methyl-terminated amorphous SiO$_2$ with residual OH (2.8 Si-CH$_3$ and 1.4 OH per nm²), a model of SiOCH, reaction OH* + EtSH → SEt* + H2O (EtSH = ethanethiol), 1.45 nm² cell by r²SCAN+rVV10 (remark: one patch of a glass that a learned potential made; the slab may have a lower form) -> bond distance of the new Si-S bond in the final state 2.10 Å